overall reaction WBr5(g) + (5/2) HCOOH(g) = W(s) + (5/2) CO2(g) + 5 HBr(g) by optB88-vdW//rev-vdW-DF2 (remark: this method missed its lab check, putting depositions too far uphill) -> reaction energy from total electronic energies 1.22 eV, ΔG_rxn (200 °C, each gas at 1 bar) -1.68 eV, ΔG_rxn (300 °C, each gas at 1 bar) -2.18 eV, ΔG_rxn (400 °C, each gas at 1 bar) -2.67 eV
reaction Rh(MeCp)(chd)(g) + 33/4 O2(g) → Rh(s) + C6H6(g) + 6 CO2(g) + 9/2 H2O(g), chd: 1,3-cyclohexadiene by r2SCAN+rVV10//rev-vdW-DF2 (remark: this method missed its lab check, putting depositions too far uphill) -> reaction energy from total electronic energies -34.45 eV, ΔG_rxn (200 °C, each gas at 1 bar) -35.66 eV, ΔG_rxn (300 °C, each gas at 1 bar) -35.95 eV, ΔG_rxn (400 °C, each gas at 1 bar) -36.24 eV
the reaction 7/4 TiI4(g) + 4 Si2Cl6(g) → TiSi(s) + 3/4 TiCl4(g) + 7 SiCl3I(g) by r2SCAN+rVV10//rev-vdW-DF2 (remark: this method missed its lab check, putting depositions too far uphill) -> reaction energy from total electronic energies 0.41 eV, ΔG_rxn (200 °C, each gas at 1 bar) -1.01 eV, ΔG_rxn (300 °C, each gas at 1 bar) -1.27 eV, ΔG_rxn (400 °C, each gas at 1 bar) -1.53 eV
reaction PtF6(g) + 3 chd(g) → Pt(s) + 3 C6H6(g) + 6 HF(g), chd: 1,3-cyclohexadiene by optB88-vdW//rev-vdW-DF2 (remark: this method missed its lab check, putting depositions too far uphill) -> reaction energy from total electronic energies -8.94 eV, ΔG_rxn (200 °C, each gas at 1 bar) -12.27 eV, ΔG_rxn (300 °C, each gas at 1 bar) -12.92 eV, ΔG_rxn (400 °C, each gas at 1 bar) -13.58 eV
reaction Ir(hfac)(CO)2(g) + 8 O3(g) + 5/2 H2(g) → Ir(s) + 5 CO2(g) + 2 CO(g) + 8 O2(g) + 6 HF(g), hfac: hexafluoroacetylacetonate by RPBE//rev-vdW-DF2 (remark: this method missed its lab check, putting depositions too far uphill) -> reaction energy from total electronic energies -30.78 eV, ΔG_rxn (200 °C, each gas at 1 bar) -37.40 eV, ΔG_rxn (300 °C, each gas at 1 bar) -38.82 eV, ΔG_rxn (400 °C, each gas at 1 bar) -40.22 eV
reaction Ni(CH2CHCH2)Cp(g) + SiCl4(g) + 3 H2(g) → NiSi(s) + CpH(g) + CH3CHCH2(g) + 4 HCl(g) by r2SCAN+rVV10//rev-vdW-DF2 (remark: this method missed its lab check, putting depositions too far uphill) -> reaction energy from total electronic energies 1.20 eV, ΔG_rxn (200 °C, each gas at 1 bar) 0.37 eV, ΔG_rxn (300 °C, each gas at 1 bar) 0.17 eV, ΔG_rxn (400 °C, each gas at 1 bar) -0.03 eV
reaction Sc(Me-amd)Cp2(g) + 3 AlH3(N(CH3)3)(g) → Al3Sc(s) + 30/11 CpH(g) + 24/11 N(CH3)3(g) + 31/11 HCN(g) + 89/11 H2(g), Me-amd: N,N'-dimethylacetamidinate by RPBE//rev-vdW-DF2 (remark: this method missed its lab check, putting depositions too far uphill) -> reaction energy from total electronic energies 6.70 eV, ΔG_rxn (200 °C, each gas at 1 bar) -2.02 eV, ΔG_rxn (300 °C, each gas at 1 bar) -3.56 eV, ΔG_rxn (400 °C, each gas at 1 bar) -5.11 eV
reaction Ru(EtCp)(dmpd)(g) + 15 O2(g) → Ru(s) + 14 CO2(g) + 8 H2(g) + 2 H2O(g), dmpd: 2,4-dimethylpentadienyl by r2SCAN+rVV10//rev-vdW-DF2 (remark: this method missed its lab check, putting depositions too far uphill) -> reaction energy from total electronic energies -57.77 eV, ΔG_rxn (200 °C, each gas at 1 bar) -63.23 eV, ΔG_rxn (300 °C, each gas at 1 bar) -64.14 eV, ΔG_rxn (400 °C, each gas at 1 bar) -65.09 eV